First-principles data

- wurtzite AlN in P6$_3$mc, defect pair of a beryllium dopant on an aluminum site and a vacancy on the nitrogen sublattice, μ$_{tot}$(q = +2) = 0 μB, μ$_{tot}$(q = +1) = 1 μB: HSE06 (remark: such values missed their lab check) emission bandwidth at 0 K for electron capture by a center of charge +2 0.55 eV
- 2H-WS2 in P63/mmc, Ti on W's site, net spin 0 μB at charge 0 and 1 μB at charge -1: HISS (remark: such values missed their lab check) emission bandwidth at 0 K for electron capture by a center of charge 0 0.03 eV, photoluminescence linewidth at 0 K for recombination of a valence-band hole with the defect in charge state -1 0.03 eV
- diamond (C), substitutional silver, μ$_{tot}$(q = +1) = 2 μB, μ$_{tot}$(q = 0) = 3 μB: DD-r2SCAN (remark: the spin is unsure; such values missed their lab check) emission bandwidth at 0 K for electron capture by a center of charge +1 0.16 eV, photoluminescence linewidth at 0 K for recombination of a valence-band hole with the defect in charge state 0 0.18 eV
- wurtzite GaN in P63mc, Ca on Ga's site next to S on N's site, net spin 1 μB at charge +1 and 0 μB at charge 0: DD-r2SCAN (remark: such values missed their lab check) emission bandwidth at 0 K for electron capture by a center of charge +1 0.42 eV
- ordered Hf$_{0.5}$Zr$_{0.5}$O$_2$ in Pc, defect pair of a vacancy on the oxygen sublattice and hydrogen in an interstitial position, 2Hf+1Zr-coordinated O site (mean 2.11 Å), net spin polarization 0 μB in the +3 charge state and 1 μB in the +2 charge state: HSE06 (remark: one charge is never the lowest (negative U); the pair isn't bound at some charges; such values missed their lab check) emission bandwidth at 0 K for electron capture by a center of charge +3 0.48 eV
- bromellite (BeO), vacancy on the oxygen sublattice, μ$_{tot}$(q = 0) = 0 μB, μ$_{tot}$(q = -1) = 1 μB: HSE06 (remark: one charge is never the lowest (negative U); such values missed their lab check) photoluminescence linewidth at 0 K for recombination of a valence-band hole with the defect in charge state -1 0.90 eV
- c-BN, vacancy on the boron sublattice, μ$_{tot}$(q = 0) = 3 μB, μ$_{tot}$(q = -1) = 2 μB: DD-r2SCAN (remark: such values missed their lab check) emission bandwidth at 0 K for electron capture by a center of charge 0 0.62 eV, photoluminescence linewidth at 0 K for recombination of a valence-band hole with the defect in charge state -1 0.59 eV
- Si-I, defect pair of substitutional platinum and substitutional tellurium, μ$_{tot}$(q = +2) = 0 μB, μ$_{tot}$(q = +1) = 1 μB: r2SCAN (remark: such values missed their lab check) emission bandwidth at 0 K for electron capture by a center of charge +2 0.06 eV
- 4H-SiC in P63mc, Sc on Si's site next to interstitial C, on the quasi-cubic site of Si, net spin 0 μB at charge -1 and 1 μB at charge -2: HISS (remark: such values missed their lab check) photoluminescence linewidth at 0 K for recombination of a valence-band hole with the defect in charge state -2 0.45 eV
- α-Al$_2$O$_3$ in R-3c, mercury dopant on an aluminum site, μ$_{tot}$(q = -1) = 0 μB, μ$_{tot}$(q = -2) = 1 μB: HISS (remark: such values missed their lab check) photoluminescence linewidth at 0 K for recombination of a valence-band hole with the defect in charge state -2 0.70 eV
- tetragonal SrTiO$_3$, chromium dopant on a titanium site, μ$_{tot}$(q = +1) = 1 μB, μ$_{tot}$(q = 0) = 2 μB: HISS (remark: depends on the cell's size; may include a distortion of the host itself; such values missed their lab check) emission bandwidth at 0 K for electron capture by a center of charge +1 0.58 eV
- baddeleyite (ZrO$_2$), carbon dopant on an oxygen site, O sublattice position coordinated by 3 Zr atoms, mean separation 2.09 Å, total spin magnetization 0 μB (charge state +4), 1 μB (charge state +3): DD-r2SCAN (remark: it has rearranged away from the named sites; such values missed their lab check) emission bandwidth at 0 K for electron capture by a center of charge +4 0.58 eV
- monoclinic Ga$_2$O$_3$, defect pair of a nitrogen dopant on an oxygen site and hydrogen in an interstitial position, O site with Ga coordination number 3 and average bond distance 1.87 Å, supercell moment 1 μB for charge +1, 0 μB for charge 0, metastable atomic arrangement for charge 0: HISS (remark: one charge is never the lowest (negative U); the host also self-traps holes; such values missed their lab check) photoluminescence linewidth at 0 K for recombination of a valence-band hole with the defect in charge state 0 0.58 eV
- hexagonal La$_2$O$_3$ in P-3m1, nitrogen dopant on an oxygen site, μ$_{tot}$(q = +2) = 1 μB, μ$_{tot}$(q = +1) = 0 μB: r2SCAN (remark: one charge is never the lowest (negative U); such values missed their lab check) emission bandwidth at 0 K for electron capture by a center of charge +2 0.47 eV
- Si2N2O in Cmc21, Sb on Si's site, net spin 1 μB at charge 0 and 0 μB at charge -1: DD-r2SCAN (remark: such values missed their lab check) emission bandwidth at 0 K for electron capture by a center of charge 0 0.61 eV, photoluminescence linewidth at 0 K for recombination of a valence-band hole with the defect in charge state -1 0.59 eV
- baddeleyite-type HfO$_2$, defect pair of a calcium dopant on a hafnium site and hydrogen in an interstitial position, overall spin moment 1 μB when the defect charge is -2, 0 μB when it is -3, metastable arrangement when it is -2: DD-r2SCAN (remark: one charge is never the lowest (negative U); the pair isn't bound at some charges; such values missed their lab check) emission bandwidth at 0 K for electron capture by a center of charge -2 0.62 eV